We ran PET-MAD-S 1.6 (machine-learned potential) on InSbF6 (C2/m) and found that its lowest optical phonon at the zone centre (negative if imaginary) is -40.77 cm⁻¹.